Calculated properties

a Ga vacancy near the interface of HfO2 on GaAs(110), 7.1 Å into the GaAs from interface 2, the lower (110) face of GaAs against HfO2, at a site bonded to 4 As by HISS (remark: one site in one model; the same calculation in HSE06 missed its lab check) -> defect transition level (-2/-3) above E$_V$ of GaAs 0.89 eV
V_O with 2 H added near the interface of Al$_2$O$_3$ on Ga-terminated GaAs(001), 0.1 Å into the amorphous Al2O3 from interface 1, the upper cation-terminated (001) face of GaAs against Al2O3 by r2SCAN meta-GGA (remark: one site in one model; includes a wider rearrangement of the stack; the same calculation in HSE06 missed its lab check) -> defect transition level (+2/0) above E$_V$ of GaAs 0.66 eV